Calculated properties

amorphous InGaZnO4 quenched at 270 K/ps, O atom (bonded to 3 In and 1 Ga; 2.55 Å from the defect) at interstitial H (charge -1; as a hydroxyl; nearest metals Zn at 2.3 Å, In at 2.5 Å, In at 2.6 Å, In at 2.7 Å and In at 2.9 Å); HSE06 on r2SCAN geometries (remark: such values missed their lab check; a learned potential made the glass; metals trap two of the electrons, and in HSE06 such forms are almost never as stable as charge +1); ¹⁷O quadrupole coupling C_Q (eQV_zz/h) 3.90 MHz